{"formula": "strontium hafnium niobium oxide (Sr3HfNb2O9)", "sg": "C2/c", "xc": "r²SCAN", "largest site-resolved magnetic moment [Bohr magnetons]": 0.42, "saturation magnetization [T]": 0.00, "Fermi-level spin polarization magnitude [%]": 0.0, "energy by which FM order is favored over the best competing order [meV per magnetic atom]": -7}
{"formula": "AgClS3Sc2", "sg": "P3m1", "xc": "r2SCAN+rVV10", "atomic volume [Å3/atom]": 20.4}
{"formula": "cesium iron fluoride (CsFeF4)", "sg": "P4/mmm", "xc": "r2SCAN+U", "ρ [g/cm3]": 4.31, "energy relative to competing phases [meV/atom]": -12}
{"formula": "NiTaO4", "sg": "P21/c", "xc": "r2SCAN+U", "remark": "the magnetic order is undecided", "largest site-resolved magnetic moment [Bohr magnetons]": 1.10, "saturation magnetization [T]": 0.00, "energy by which FM order is favored over the best competing order [meV per magnetic atom]": 0.0}
{"formula": "intermetallic ScPd4In3", "sg": "P4/mmm", "case": "spin-unpolarized", "xc": "GGA-PBE", "atomic volume [Å3/atom]": 18.0}
{"formula": "CmWO3N", "sg": "P1", "xc": "r2SCAN+rVV10", "formation energy per atom [eV per atom]": -2.49}
{"formula": "bismuth iron aluminum oxide (Bi2FeAlO6)", "sg": "R3", "xc": "GGA-PBE", "magnetic moment per atom [Bohr magnetons per atom]": 0.00}
{"formula": "IInTe", "sg": "P3m1", "xc": "r2SCAN+rVV10", "formation energy per atom [eV per atom]": -0.51}